DFT results

crystal & symmetry & method & remark & result \\
\hline
RbTl2CdF5 & Immm & r²SCAN & - & effective mass of holes in the c direction 0.84 m0; hole effective mass along the b axis 1.6 m0; hole mass along the a-axis 4.2 m0 \\
triclinic V$_5$FeO$_{12}$ & P1, no. 1 & r2SCAN+U & - & valence band edge splitting ΔE$_v$ between spin channels 0.86 eV; E$_{CBM}$(opposite spin) − E$_{CBM}$ 0.32 eV \\
monoclinic IrF$_4$ & P2$_1$/c, no. 14 & r2SCAN+rVV10 & - & Néel temperature T$_N$ 20 K; mean-field ordering temperature 29 K; asymptotic Curie temperature 18 K; bandwidth of the spin-wave dispersion 27 meV; largest spin-wave velocity 2.6 km s⁻¹; min. magnon speed 1.6 km s⁻¹ \\
LiLu(CO3)2 & R-3 & r²SCAN & - & electron effective mass in the ab plane 1.0 m0; electron effective mass along c 1.4 m0 \\
tetragonal RhNi$_3$Y$_2$P$_4$ & P$\bar{4}$m2, no. 115 & r²SCAN & - & N(E$_F$) 0.37 per eV per atom \\
Co2Al & P-3m1 & r²SCAN & - & shear modulus μ 108 GPa; modulus of elasticity 269 GPa; Poisson ratio (ν) 0.25; volumetric mass density 7.00 g/cm3; modulus of hydrostatic compression 177 GPa; elastic anisotropy index Aᵁ 0.81 \\
orthorhombic Al$_2$ZrSc & Pmmm, no. 47 & r²SCAN & metallic, and in good metals electrons carry most of the heat & Pugh's ductility index (B/G) 1.65; compressional wave velocity 6.40 km s⁻¹; shear wave velocity 3.71 km s⁻¹; average sound velocity 4.11 km s⁻¹; Debye temperature θ$_D$ 457 K; minimum phonon thermal conductivity 1.1 W/m·K \\
hexagonal ordered ScTe$_{0.5}$Se$_{0.5}$ & P6$_3$/mmc, no. 194 & HSE06 & - & calculated E$_g$ (with SOC) 0.00 eV \\